Computed values

formula, functional, remark, transition-state energy relative to the adsorbed reactant [eV]
elementary step CH3N* → CH2N* + H* on the Ni-terminated (100) surface of δ-Ni2Si (axes b < a < c), r2SCAN+rVV10//rev-vdW-DF2, the same calculation in rev-vdW-DF2 missed its lab check, 0.67